Calculated properties

Formula & Symmetry & System & Functional & Remark & Result & experimental value \\
\hline
ScSbTe$_3$ & - & sheet & HSE06 hybrid DFT & - & computed widest gap near the Fermi level 0.775 eV; computed gap between filled and empty levels 0.775 eV & - \\
PbSnO$_2$ & P4mm, #99 & sheet, 3-layer stack & PBE0@PBE & doubtful & electron affinity 4.66 eV & - \\
ordered In$_{0.5}$Al$_{0.5}$O & P6$_3$/mmc, #194 & neutral In vacancy, periodic cell with 32 atoms & DFT (PBEsol) & - & mean outward shift of the defect site's first shell of neighbours 0.005 Å; largest shift of a host atom 0.041 Å & - \\
GaAlSe$_3$ & Cm, #8 & - & DFT (PBEsol) & without LO-TO splitting & highest zone-center phonon 394 cm-1 & - \\
GdBi$_2$O$_4$I & P4/mmm, #123 & La replacing Gd, substitution level 1/4 & PET-OMat-S (machine-learned potential) & - & substitution energy 0.04 eV & - \\
ordered Hf$_{0.5}$Zr$_{0.5}$S$_2$ & P2/m, #10 & sheet, 2-layer stack & HSE06@PBE & - & ionization potential 6.88 eV & - \\
ZrSeTe & P3m1, #156 & sheet, 5-layer stack & WC & doubtful & work function 5.06 eV & - \\
CaH$_4$CdO$_4$ & - & sheet & HSE06@PBE & - & ionization potential 5.90 eV & - \\
(11-20) InGaNSb surface & R3m, #160 & 3.9 Å thick & DFT (PBEsol) & - & surface energy 0.31 J/m2 & - \\
soda niter (sodium nitrate) & - & Hg replacing Na, substitution level 1/8 & AM05 & - & net spin moment of the cell 1 μB; largest spin moment on one atom 0.243 μB & - \\
ordered Hf$_{0.25}$Ti$_{0.75}$N & C2/m, #12 & - & DFT (PBE) & - & density of states within about 0.4 eV of the Fermi level 0.401 states/eV per atom & - \\
gallium(II) sulfide & - & I replacing S in a sheet, substitution level 1/18 & DFT (PBE) & doubtful & work function 4.07 eV & - \\
(10-10) silver chloride surface & P6$_3$mc, #186 & 10.9 Å thick & RPBE+D3 & - & computed smallest direct gap 1.638 eV & bulk AgCl (Fm-3m): smallest direct gap = 5.15 eV \\
ordered In$_{0.5}$Ga$_{0.5}$Se$_{0.5}$Te$_{0.5}$ & R3m, #160 & sheet, 1-layer-thick film & r²SCAN+D3(BJ) & - & cleavage energy 0.26 J/m2 & - \\
ZrSn3Se8 & P-3m1 & sheet, 1 layer & DFT-LDA & - & ionization potential 6.08 eV & - \\
TiSnSe$_4$ & P2/m, #10 & sheet, 1-layer-thick film & optB88-vdW & - & computed band gap 0.00 eV & - \\